DFT results

B7P3As2Sb2 (R3m) by PET-MAD-S 1.6 (machine-learned potential) -> Voigt–Reuss–Hill shear modulus 116.3 GPa, Young's modulus (Voigt–Reuss–Hill average) 271.8 GPa, second-order elastic constant C11 301.0 GPa, second-order elastic constant C12 60.86 GPa, second-order elastic constant C13 40.94 GPa, second-order elastic constant C33 341.8 GPa
tetragonal Nb2La2PbO9 (No. 139) by r2SCAN meta-GGA -> directionally averaged hole effective mass (harmonic mean) 0.982 m_0
hexagonal PdCaP (No. 194) by r2SCAN meta-GGA -> average volume per atom 20.0 Å³/atom
monoclinic Ga2K2As3 (No. 14), under uniaxial strain of +1.5% in the [100] direction by DFT (PBEsol) -> calculated energy gap 1.09 eV